When a neutral Pt interstitial in ScPtGe [Pnma] (24-atom cell, from the pure elements) is calculated with HSE (remark: doubtful: it includes the strain energy of another functional's geometry), the formation energy is 1.38 eV.
When a v(Pt)× center (site 3 of 4) in Ca2GaP3Pt7 [I-4m2] (26-atom simulation cell, with respect to the elemental phases) is calculated with r²SCAN, the formation energy is 1.09 eV.
When a v(P)× center (site 2 of 6) in Al2GaIn3P6 [Cm] (36-atom simulation cell, with respect to the elemental phases) is calculated with r²SCAN+rVV10, the formation energy is 3.49 eV.
When a neutral Al-on-Sb antisite (next to 1 Al and 3 Ga) in Ga5AlAs3Sb3 [P3m1] (48-atom cell, from the pure elements) is calculated with DFT-LDA (remark: doubtful: it includes the strain energy of another functional's geometry), the formation energy is 1.31 eV.